Computed values

A surface O atom (bonded to Si, and to Sb of the adsorbate; 0.4 Å below the adsorbate-free surface's top heavy atom) beside the adsorbed product of the step O-Sb(NMe2)2* + H → O-Sb(NMe2)(NMeCH2)* + H2 (earlier: Sb(NMe2)3 binds at O-H and loses NMe2 as HNMe2) on (101) surface of α-cristobalite SiO₂ with a single-silanol density of 4.9 nm⁻² (adsorbate coverage of 0.61 per nm²) was studied in r2SCAN ΔSCF on r2SCAN+rVV10 geometries (remark: its lab check passed, but had no case like this; the product may have lower forms; less sure, as electrons probably drifted into a level that the hole pulls down), where its core-level O 1s binding energy (from the vacuum level of the adsorbate-free surface, calibrated to one measured line) equals 536.76 eV, its core-level O 1s binding-energy shift (relative to the substrate's own line) equals -1.21 eV and its final-state (screening) part of the O 1s shift (relative to the substrate's own line) equals -0.84 eV.
Within HSE06 ΔSCF on r2SCAN+rVV10 geometries, a surface O atom (bonded to 2 Hf, and to Mo of the adsorbate; 0.1 Å below the adsorbate-free surface's top heavy atom; O-Hf 2.05 to 2.14 Å, O-adsorbate Mo 2.00 Å; one of 2 alike) beside the adsorbed product of the step O-H* + O-MoO2Cl* → (O)2MoO2* + HCl (earlier: MoO2Cl2 binds at O-H and loses Cl as HCl) on OH-terminated m-HfO₂(001) (7.6 bridging OH nm⁻²) (adsorbate coverage of 0.95 per nm²) (remark: its lab check passed, but had no case like this; the product may have lower forms) is found to have a core-level O 1s binding energy (from the vacuum level of the adsorbate-free surface, calibrated to one measured line) of 535.38 eV and a core-level O 1s binding-energy shift (relative to the substrate's own line) of 0.07 eV.
An O atom (in a molecule with no bond to the surface; bonded to C; one of 6 alike) of intact adsorbed dicobalt hexacarbonyl tert-butylacetylene on hydroxylated α-Al₂O₃(0001) termination with 15.3 μ-OH/nm² (adsorbate coverage of 0.73 per nm²) was studied in PBEsol ΔSCF on r2SCAN+rVV10 geometries (remark: its lab check passed, but had no case like this; less sure, as electrons probably drifted into a level that the hole pulls down), where its core-level O 1s binding energy (from the vacuum level of the adsorbate-free surface, calibrated to one measured line) equals 538.58 eV and its core-level O 1s binding-energy shift (relative to the substrate's own line) equals 4.24 eV.